DFT results

At the r2SCAN+rVV10 level, a shorted metal-ferroelectric-metal structure of Pca2_1 ZrO₂(001) with W(110) as top and bottom electrodes (8 cation planes thick, bcc W strained to fit the film, abrupt single-domain model, polarization counted from cubic fluorite, with 1 O removed for each outermost cation at its top interface, polarized away from the top interface, at the interface that the polarization points away from) (remark: not checked against measurements) shows an areal density of contacts from the film's Zr to the electrode's W of 28.8 per nm², a shortest length of contacts from the film's Zr to the electrode's W of 2.76 Å and a mean length of contacts from the film's Zr to the electrode's W of 3.33 Å.